orthorhombic MgSnP2 (#33) was studied in DFT-HSE06, where its enthalpy of formation equals -0.39 eV atom⁻¹. rhombohedral CrB6O12 (#148) was studied in DFT-HSE06, where its calculated smallest direct gap equals 2.18 eV. Within DFT-HSE06, monoclinic BeAl2SiO6 (#5) is found to have a calculated smallest direct gap of 7.01 eV. triclinic Ge2TaNb3Te8 (#1) was studied in DFT-HSE06, where its calculated smallest direct gap equals 0.49 eV and its calculated electronic band gap Eg with SOC included equals 0.19 eV. tetragonal Ag2CdGeS4 (#82) was studied in r²SCAN+rVV10, where its net spin moment equals 0.00 μB/atom. Within DFT-r2SCAN, the (310) surface of Au3Zn (Cmce) is found to have a specific surface energy of 0.97 J/m2. Within r²SCAN+rVV10, tetragonal RbGdSi(CN2)4 (#82) (remark: the magnetic order is undecided) is found to have a largest site-resolved magnetic moment of 6.90 Bohr magnetons, a μ0M of 0.36 T and an E(lowest non-FM order) − E(FM) of 0.0 meV per magnetic atom. Within r²SCAN+rVV10, rhombohedral YbZrS3 (#148) is found to have a cell volume per atom of 23.0 A^3/atom. orthorhombic InAsSe3 (#36) was studied in HSE06+D3, where its calculated smallest direct gap equals 1.67 eV, its calculated electronic band gap Eg with SOC included equals 1.04 eV, its density equals 6.08 g/cc and its energy above the convex hull of competing phases equals -12 meV per atom. Within DFT-r2SCAN, hexagonal Cs2Nb3Se6 (#193) is found to have a net spin moment of 0.00 μB/atom. Within r²SCAN+rVV10, monoclinic V3O7 (#15) (remark: the magnetic order is undecided) is found to have a largest site-resolved magnetic moment of 0.71 Bohr magnetons, a μ0M of 0.12 T and an E(lowest non-FM order) − E(FM) of 1 meV per magnetic atom. trigonal RaSe3S4 (#143) was studied in r²SCAN+rVV10, where its cell volume per atom equals 28.8 A^3/atom.